Task: estimate the PBEsol result for Co on Al's site in Al3Zr (I4/mmm) (the 4d Al site, D023 structure) (remark: not checked against measurements; it's magnetic in only some functionals).
Answer: defect formation energy relative to the lowest-energy Co site at the Al-rich limit where a native defect becomes spontaneous 1.32 eV, defect formation energy relative to the lowest-energy Co site at the Zr-rich limit where a native defect becomes spontaneous 0.29 eV and defect formation energy relative to the lowest-energy Co site, with chemical potentials halfway between their extremes 0.29 eV

Task: estimate the PBEsol result for Co at the Si position in orthorhombic TiSi$_2$ (titanium disilicide) (Cmcm) (Si site, Wyckoff 4c, nearest neighbor Si, d$_{NN}$ = 2.38 Å) (remark: not checked against measurements).
Answer: defect formation energy relative to the lowest-energy Co site at the Ti-rich limit where a native defect becomes spontaneous 0.85 eV, defect formation energy relative to the lowest-energy Co site at the Si-rich limit where a native defect becomes spontaneous 1.70 eV and defect formation energy relative to the lowest-energy Co site, with chemical potentials halfway between their extremes 0.85 eV

Q: What does PBEsol give for Co at the Al position in monoclinic CuAl (C2/m) (4i Wyckoff site of Al, closest atom Cu at a distance of 2.43 Å, unit cell with β = 125°) (remark: not checked against measurements)?
A: The defect formation energy relative to the lowest-energy Co site at the Cu-rich limit where a native defect becomes spontaneous is 1.73 eV, the defect formation energy relative to the lowest-energy Co site at the Al-rich limit where a native defect becomes spontaneous is 2.66 eV and the defect formation energy relative to the lowest-energy Co site, with chemical potentials halfway between their extremes is 2.20 eV.

Q: What does PBEsol give for Co on Rh's site in RhSi (Pnma) (remark: not checked against measurements; it's magnetic in only some functionals)?
A: The defect formation energy relative to the lowest-energy Co site at the Rh-rich limit where a native defect becomes spontaneous is 1.04 eV, the defect formation energy relative to the lowest-energy Co site at the Si-rich limit where a native defect becomes spontaneous is 0.00 eV and the defect formation energy relative to the lowest-energy Co site, with chemical potentials halfway between their extremes is 0.00 eV.

Task: estimate the RPBE result for Co at the Ni position in cubic NiAl (nickel monoaluminide) (Pm$\bar{3}$m) (remark: not checked against measurements; it's magnetic in only some functionals).
Answer: defect formation energy relative to the lowest-energy Co site at the Ni-rich limit where a native defect becomes spontaneous 0.00 eV, defect formation energy relative to the lowest-energy Co site at the Al-rich limit where a native defect becomes spontaneous 0.00 eV and defect formation energy relative to the lowest-energy Co site, with chemical potentials halfway between their extremes 0.00 eV

Q: What does r2SCAN give for Co at the Al position in trigonal Ni$_2$Al$_3$ (P$\bar{3}$m1) (1a sublattice of Al) (remark: not checked against measurements)?
A: The defect formation energy relative to the lowest-energy Co site at the Ni-rich limit where a native defect becomes spontaneous is 1.66 eV, the defect formation energy relative to the lowest-energy Co site at the Al-rich limit where a native defect becomes spontaneous is 2.86 eV and the defect formation energy relative to the lowest-energy Co site, with chemical potentials halfway between their extremes is 2.04 eV.

Task: estimate the r2SCAN result for Co on Cu's site in CuAl2 (I4/mcm) (remark: not checked against measurements).
Answer: defect formation energy relative to the lowest-energy Co site at the Cu-rich limit where a native defect becomes spontaneous 0.00 eV, defect formation energy relative to the lowest-energy Co site at the Al-rich limit where a native defect becomes spontaneous 0.00 eV and defect formation energy relative to the lowest-energy Co site, with chemical potentials halfway between their extremes 0.00 eV

Task: estimate the RPBE result for Co at the Ni position in orthorhombic Ni$_2$Si (dinickel silicide) (Pnma) (Ni site, Wyckoff 4c, nearest neighbor Si, d$_{NN}$ = 2.29 Å) (remark: not checked against measurements).
Answer: defect formation energy relative to the lowest-energy Co site at the Ni-rich limit where a native defect becomes spontaneous 0.00 eV, defect formation energy relative to the lowest-energy Co site at the Si-rich limit where a native defect becomes spontaneous 0.00 eV and defect formation energy relative to the lowest-energy Co site, with chemical potentials halfway between their extremes 0.00 eV

Task: estimate the RPBE result for Co on Si's site in NbSi2 (P6222) (remark: not checked against measurements).
Answer: defect formation energy relative to the lowest-energy Co site at the Nb-rich limit where a native defect becomes spontaneous 0.00 eV, defect formation energy relative to the lowest-energy Co site at the Si-rich limit where a native defect becomes spontaneous 3.66 eV and defect formation energy relative to the lowest-energy Co site, with chemical potentials halfway between their extremes 0.51 eV

Q: What does RPBE give for off-center Co on Sc's site in cubic Al$_3$Sc (scandium trialuminide) (Pm$\bar{3}$m) (remark: not checked against measurements; it's magnetic in only some functionals)?
A: The defect formation energy relative to the lowest-energy Co site at the Al-rich limit where a native defect becomes spontaneous is 0.00 eV, the defect formation energy relative to the lowest-energy Co site at the Sc-rich limit where a native defect becomes spontaneous is 2.53 eV and the defect formation energy relative to the lowest-energy Co site, with chemical potentials halfway between their extremes is 1.05 eV.

Q: What does PBEsol give for Co at the Al position in tetragonal Al$_3$Ti (titanium trialuminide) (I4/mmm) (2b sublattice of Al, Strukturbericht D0_22) (remark: not checked against measurements)?
A: The defect formation energy relative to the lowest-energy Co site at the Al-rich limit where a native defect becomes spontaneous is 2.24 eV, the defect formation energy relative to the lowest-energy Co site at the Ti-rich limit where a native defect becomes spontaneous is 0.49 eV and the defect formation energy relative to the lowest-energy Co site, with chemical potentials halfway between their extremes is 0.99 eV.

Task: estimate the r2SCAN result for interstitial Co in NiSi2 (Fm-3m) (remark: not checked against measurements; the real crystal may never be dilute in its defects).
Answer: defect formation energy relative to the lowest-energy Co site at the Ni-rich limit where a native defect becomes spontaneous 2.54 eV, defect formation energy relative to the lowest-energy Co site at the Si-rich limit where a native defect becomes spontaneous 4.04 eV and defect formation energy relative to the lowest-energy Co site, with chemical potentials halfway between their extremes 3.29 eV